Simulation summary

## Ba2LaF7 [Cm]
r2SCAN meta-GGA results
number of electrons in occupied 2p states per F atom: 5.7
centre of gravity of the occupied F 2p states with respect to the top of the valence band: -1.66 eV

## NbPd₄Au [C2/m]
r2SCAN meta-GGA results
C11: 294 GPa
C12: 161 GPa
C13: 134 GPa
C22: 299 GPa
C23: 136 GPa
C33: 327 GPa

## LiAuCm₄O₈ [Cmmm]
r2SCAN meta-GGA results
average Bader volume per Li atom: 3.4 Å³
average Bader volume per Au atom: 17.2 Å³
Bader basin volume averaged over Cm sites: 16.9 Å³
average Bader volume per O atom: 13.0 Å³

## Nb2Ru5GaB2 [P4/mbm]
r2SCAN meta-GGA results
formation enthalpy: -0.6 eV/atom

## Sb₈Te₉ [R3̄m]
r2SCAN+rVV10 results
ratio of absorption cross-section to particle volume for a small sphere suspended in water at wavelengths of 400 to 700 nm: 6.9 μm²/μm³
ratio of absorption cross-section to particle volume for a small sphere suspended in water at wavelengths of 700 to 1350 nm: 1.7 μm²/μm³

## In₂ZrF₁₁ [Ibam]
r2SCAN meta-GGA results
absolute value of the nuclear quadrupole coupling constant of zirconium: 29.7 MHz
highest-frequency Zr NQR line: 8.37 MHz

## Pb₆Sb₂AsI₃ [C2/m]
r2SCAN+rVV10 results
electric field gradient V_zz at Sb: -7.45 ×10²¹ V/m²
asymmetry parameter of the electric field gradient at Sb: 0.01
absolute value of the nuclear quadrupole coupling constant of antimony: 97.8 MHz
highest-frequency Sb NQR line: 29.3 MHz
electric field gradient V_zz at As: -2.08 ×10²¹ V/m²
asymmetry parameter of the electric field gradient at As: 0.01

## CoIrSb₂ [P3̄m1]
r2SCAN meta-GGA results
number of electrons in occupied 3d states per Co atom: 8.0
Co 3d-band center vs. E_F (occupied states): -1.69 eV
number of electrons in occupied 5d states per Ir atom: 8.2
Ir 5d-band center vs. E_F (occupied states): -3.15 eV
number of electrons in occupied 5s states per Sb atom: 1.6
Sb 5s-band center vs. E_F (occupied states): -10.22 eV

## Ag4AsSe5 [I4]
r2SCAN meta-GGA results
plasma frequency ω_p: 3.91 eV
root-mean-square Fermi velocity: 4.79 ×10⁵ m/s
ρ·λ: 16.4 ×10⁻¹⁶ Ω m²
smallest intraband plasma frequency: 3.50 eV
highest plasma frequency ω_p in any direction: 4.63 eV
ρλ along the most favorable axis: 12.6 ×10⁻¹⁶ Ω m²

## BaVOF4 [Fdd2]
r2SCAN+U results
electron density-of-states effective mass: 9.8 m0
effective density of states at the conduction band edge at 300 K: 7.7e+20 cm^-3
splitting between the lowest CB and the next like-spin CB: 0.00 eV
energy distance to the bottom of the conduction band of opposite spin: 0.77 eV
valence band DOS mass: 22 m0
N_V (300 K): 2.5e+21 cm^-3

## V₂Si₂O₇ [Fd3̄m]
r2SCAN+U results
shortest Si–O distance: 1.76 Å
shortest V–O distance: 1.98 Å

## Ba₄HfIr₃O₁₂ [R3̄m]
r2SCAN meta-GGA results
Ba 5d partial density of states at the Fermi level per eV per Ba atom: 0.036
Hf 5d partial density of states at the Fermi level per eV per Hf atom: 0.010
Ir 5d partial density of states at the Fermi level per eV per Ir atom: 1.07
O 2p partial density of states at the Fermi level per eV per O atom: 0.25

## Cs₂KZnF₆ [Fm3̄m]
r2SCAN meta-GGA results
total magnetic moment per atom: 0.1 μB per atom

## BiPtTeO₆ [P3̄1c]
r2SCAN meta-GGA results
Bi 6s partial density of states at the Fermi level per eV per Bi atom: 0.010
Bi 6p partial density of states at the Fermi level per eV per Bi atom: 0.26
Pt 5d partial density of states at the Fermi level per eV per Pt atom: 0.46
Te 5s partial density of states at the Fermi level per eV per Te atom: 0.19
Te 5p partial density of states at the Fermi level per eV per Te atom: 0.038
O 2p partial density of states at the Fermi level per eV per O atom: 0.10

## CuWO₄ [P2₁/c]
r2SCAN+U results
average copper spin moment with its induced spin polarisation included: 1 Bohr magnetons

## ErMn₂O₅ [Pbam]
r2SCAN+U results
electron density-of-states effective mass: 4.5 m0
effective density of states at the conduction band edge at 300 K: 2.4e+20 cm^-3
splitting between the lowest CB and the next like-spin CB: 0.00 eV
effective mass of holes: 6.5 m0
valence band DOS mass: 6.8 m0
N_V (300 K): 4.5e+20 cm^-3

## Y₂Rh₂Ir₃B₄ [Fmmm]
r2SCAN meta-GGA results
atomic volume: 14 Å^3/atom

## Ni(CH₃O₂N₂)₂·2H₂O [C2/c]
r2SCAN+U+rVV10 shifted to the HSE06 gap results
refractive index at 589 nm for light polarized along b: 1.53
refractive index at 589 nm normal to the ab plane: 1.63
n_a(589 nm): 1.70

## NaBaInSe₃ [Cmcm]
r2SCAN+rVV10 results
formation enthalpy: -1.4 eV/atom

## Fe2WSi [P4/mmm]
r2SCAN meta-GGA results
N(E_F) with SOC: 0.25 per eV per atom
cohesive energy per atom with spin-orbit coupling (SOC): 5.40 eV/atom

## Cr2Rh5Ir [Amm2]
r2SCAN meta-GGA results
logarithmic derivative of the magnetic moment with respect to volume: 2.02
bulk modulus −V(∂P/∂V): 243 GPa

## Ba₆Ag₂O [P2₁/c]
r2SCAN meta-GGA results
shear modulus G: 7.4 GPa
modulus of elasticity: 19.4 GPa
Poisson's ratio: 0.31
density ρ: 4.82 g/cc
bulk modulus −V(∂P/∂V): 17.3 GPa
universal elastic anisotropy (A_U): 0.65

## Y₆BiAs₂S₃ [C2/m]
r2SCAN meta-GGA results
As 4s-band center vs. E_F (occupied states): -11.38 eV
number of electrons in occupied 4p states per As atom: 4.0
As 4p-band center vs. E_F (occupied states): -3.29 eV
number of electrons in occupied 3p states per S atom: 4.7
S 3p-band center vs. E_F (occupied states): -5.30 eV

## Sc₄Pd₃Au [R3̄m]
r2SCAN meta-GGA results
formation enthalpy: -0.9 eV/atom

## Y₂Pd₃Si₂ [C2/m]
r2SCAN meta-GGA results
average Bader volume per Y atom: 15.3 Å³
average Bader volume per Pd atom: 20.4 Å³
average Bader volume per Si atom: 17.5 Å³

## La₄Au₅Ge₂ [P2/m]
r2SCAN meta-GGA results
optical reflectivity R at 450 nm: 44 %
optical reflectivity R at 550 nm: 51 %
optical reflectivity R at 633 nm: 54 %
optical reflectivity R at 650 nm: 55 %

## Ca₂AgAu₃ [Cm]
r2SCAN meta-GGA results
unscreened plasma energy of the conduction electrons: 4.96 eV
minimum unscreened ħω_p over polarizations: 4.40 eV
lowest plasmon energy: 8.36 eV
−ε_1/ε_2 at 633 nm: 0.17
absorptance averaged over the solar spectrum in the opaque limit: 38 %
daylight transmittance of a 10 nm film: 31 %

## Tl₃U₃PuTe₈ [R3̄m]
r2SCAN+rVV10 results
total magnetic moment per atom: 0.9 μB per atom

## Ba₇Pd₄Au [Cm]
r2SCAN meta-GGA results
shortest Ba–Pd distance: 3.11 Å
shortest Ba–Au distance: 3.26 Å

## La₃CuAl₃Ge₂ [P6̄2m]
r2SCAN meta-GGA results
calculated electronic band gap: 0.0 eV

## Cs2Ca2BiAs [P4mm]
HSE06 hybrid DFT results
calculated smallest valence-to-conduction band separation at the same k-point: 1.87 eV
calculated electronic band gap E_g with SOC included: 1.37 eV
calculated minimum vertical band gap in the presence of SOC: 1.40 eV

## Zr₃Fe₇B₂ [R3̄m]
r2SCAN meta-GGA results
ρλ along the worst axis: 28.7 ×10⁻¹⁶ Ω m²